compound, symmetry, system, functional, remark, result
RbGaO2, I-42d, -, HSE06, -, volume 16.4 Å³/atom
CuPt-ordered GaAlAs2, -, -, "HSE06 with spin-orbit coupling where it matters, at 300 K", -, density-of-states mass of the holes in HSE06 0.59 mₑ
Ca5Y4Ge10, Pm, -, r2SCAN, -, shear modulus 45 GPa; Young's modulus 108 GPa
Ru2Pd, P-3m1, -, r2SCAN, -, density 12.23 g/cm³; energy above competing phases 54 meV/atom; cohesive energy 5.51 eV/atom; states at Fermi level 1.12 per eV per atom
GaCH3Te, P3m1, -, r2SCAN+rVV10, -, density 3.72 g/cm³; energy above competing phases 63 meV/atom; cohesive energy 3.60 eV/atom
TlCaPb2SnV3O12, P-1, (101) facet, r2SCAN, -, surface energy 0.31 J/m2
Cu3GaAl10O18, P1, -, r2SCAN, -, "electrons' distance to the next band at their edge 1.00 eV; holes' least distance to the next band, among the states near their edge 0.00 eV; hole mass in the lightest direction 2.21 mₑ; distance from the holes' edge to the other spin's 0.00 eV; holes' distance to the next band at their edge 0.00 eV"
LaNiGa, Pnma, -, r2SCAN, -, net magnetic moment 0.00 μB/atom
LiMgAl3P4, Pmn21, -, HSE06 with spin-orbit coupling, -, calculated band gap 2.57 eV
KBa3Sr4Ir4Ta4O24, P-3m1, -, r2SCAN, the magnetic order is undecided, net magnetic moment 0.03 μB/atom
InGaW6Te6, P-6, -, r2SCAN, -, density 9.40 g/cm³; energy above competing phases 131 meV/atom; cohesive energy 4.82 eV/atom
Hf4Pd7Zn4, P-43m, -, r2SCAN, -, volume 16.7 Å³/atom